{"formula": "Zr3AlN", "sg": "Cmcm", "case": "(110) surface, 6.4 Å film", "xc": "r2SCAN meta-GGA", "mean distance to the closest neighbouring atom [angstrom]": 2.292, "slab thickness between the outermost nuclei [angstrom]": 5.190, "shortest interatomic contact [angstrom]": 2.053}
{"formula": "(11-20)-oriented ScZrPSe surface", "sg": "R3m", "case": "thickness t = 9.2 Å", "xc": "r2SCAN meta-GGA", "mean distance to the closest neighbouring atom [angstrom]": 2.556, "slab thickness between the outermost nuclei [angstrom]": 7.756, "shortest interatomic contact [angstrom]": 2.444}